Computed values

Nb₂CSe₂ [P-3m1]
functional: rVV10
formation energy: -0.8 eV/atom

PdAg₃ [P6₃/mmc]
functional: r²SCAN-L
density of states within about 0.2 eV of the Fermi energy: 0.284 states/eV per atom

AgRa2ReS2O4 [I4/mmm]
functional: PBEsol
remark: doubtful: the cell and its end members may not have kept one structure
mixing enthalpy with respect to Fm-3m AgRa₂ReO₆ and Fm-3m AgRa₂ReS₆: 71.20 meV per atom

AgCd₂GaSe₄ [I-42m], (1 0 0)-oriented surface, 9.0 Å film
functional: PBEsol
ionisation energy: 5.8 eV